formula; symmetry; case; method; remark; surface energy σ [J/m2]
Sc2S3(10-10) surface; R-3c, #167; slab thickness = 7.4 Å; PET-MAD-S 1.6+D3(BJ) (machine-learned potential); -; 0.78
In4CuPd2(10-11) surface; R-3m, #166; slab thickness = 10.9 Å; vdW-DF3-opt2; doubtful: it includes the strain energy of another functional's geometry; 0.85
Al3GaP3As(11-20) surface; P3m1, #156; slab thickness = 7.8 Å; LDA; doubtful: it includes the strain energy of another functional's geometry; 0.91
AlCuRhSc(110) surface; F-43m, #216; slab thickness = 13.1 Å; HISS; doubtful: it includes the strain energy of another functional's geometry; 1.50